{"formula": "BaCaRu₂O₆", "sg": "I4̄2m, #121", "case": "lattice fixed to that of SrCaRu₂O₆", "xc": "PBEsol", "density of states within about 0.2 eV of the Fermi level [states/eV per atom]": 0.602, "spin polarisation near the Fermi level [%]": -5.30, "largest spin moment on one atom [μB]": 1.016}
{"formula": "ordered Mg₀.₇₅Zn₀.₂₅O", "sg": "P4/mmm, #123", "xc": "WC", "volume [Å³/atom]": 9.5}
{"formula": "CaPbPt3O8", "sg": "R3m", "case": "-1.5% uniaxial strain along [11-20]", "xc": "LDA", "mean transverse strain [%]": 0.583}
{"formula": "Ga₄Te₂SeS", "sg": "P3m1, #156", "xc": "MACE-MPA-0+D3(BJ) (machine-learned potential)", "shear modulus (Hill average) [GPa]": 17.38, "Young's modulus (Hill average) [GPa]": 43.95, "elastic constant C11 [GPa]": 71.18, "elastic constant C12 [GPa]": 22.57, "elastic constant C13 [GPa]": 15.59, "elastic constant C33 [GPa]": 41.49}